Computed values

an O vacancy holding two H in amorphous In-Ga-Zn oxide (In:Ga:Zn = 2:1:1)
functional: HSE
remark: a learned potential made the glass; not checked against measurements; a larger cell would probably lower r2SCAN's barrier at some sites
standard deviation over sites of the lowest single-hop barrier (charge 0, from two H on metals to H2): 0.24 eV

O vacancy in amorphous In–Ga–Zn–O with a cation ratio In:Ga:Zn of 1:3:6
functional: DD-PBE0
remark: a learned potential made the glass; not checked against measurements
standard deviation over sites of the lowest single-hop barrier (charge +2, the vacancy moves): 0.30 eV

O vacancy trapping two H in amorphous InGaZnO4 prepared by cooling at 3 K/ps
functional: r²SCAN
remark: a learned potential made the glass; not checked against measurements; in r2SCAN it would probably ionise first at some sites
standard deviation over sites of the lowest single-hop barrier (charge 0, H moves among the metals): 0.29 eV
standard deviation over sites of the lowest single-hop barrier (charge 0, from two H on metals to one H on metal and a hydroxyl): 0.39 eV
standard deviation over sites of the lowest single-hop barrier (charge 0, from two H on metals to H2): 0.14 eV

V_O-2H complex in a-InZnO with In:Zn = 5:1
functional: r²SCAN
remark: a learned potential made the glass; not checked against measurements
standard deviation over sites of the lowest single-hop barrier (charge 0, H moves among the metals): 0.23 eV